Task: estimate the MACE-MPA-0 (machine-learned potential) result for MoTaC2 [P3m1, No. 156] (remark: without LO-TO splitting).
Answer: highest phonon wavenumber at q = 0 (without LO–TO splitting) 598 cm-1

Task: estimate the DFT-r2SCAN result for ordered PbSi0.25Ge0.75 [P3m1, No. 156] (-2.25% equibiaxial strain in (10-10), other strain components zero) (remark: without LO-TO splitting).
Answer: highest phonon wavenumber at q = 0 (without LO–TO splitting) 352 cm-1